Simulation summary

PtNi3 (I4/mmm), spins alternating (100) planes / PBEsol+SOC / density of states within about 0.4 eV of the Fermi level: 2.017 states/eV per atom / largest spin moment on one atom: 0.020 μB
tetragonal Sn3O (P4/mmm) / r²SCAN / reflectance at 589 nm: 66.01 % / refractive index at 589 nm: 2.442 / extinction coefficient at 589 nm: 4.111 / refractive index at 193 nm: 0.759 / extinction coefficient at 193 nm: 1.739
Xe (Im-3m), at 0.5 GPa / HSE06+D3 / calculated smallest direct gap: 7.401 eV / median energy of the optical transitions: 11.30 eV [experiment: Xe (solid, Fm-3m) at ambient pressure: band gap 9.3 eV (55 K)]
monoclinic selenium (C2/c), under 4 GPa / HSE06+D3(BJ) / calculated band gap: 1.04 eV [experiment: Se (P3121) at ambient pressure: band gap 1.74 eV]
Sc4TiMnNi6 (P-3m1) / PBEsol / calculated band gap: 0.00 eV
rhombohedral Zn4CdSe4Te (R3m), (0001) biaxial strain, ε = +1% / PET-OMat-S (machine-learned potential) / energy relative to the unstrained cell: 1.337 meV/atom / mean in-plane stress, positive in tension: 0.827 GPa
hexagonal MoCr4N3 (P6_3/mmc) / r²SCAN (remark: not the ground state; doubtful) / formation energy: -0.39 eV per atom
tetragonal PdCaBN (P4/nmm), (110) biaxial strain, ε = +1% / r²SCAN / calculated band gap: 0.00 eV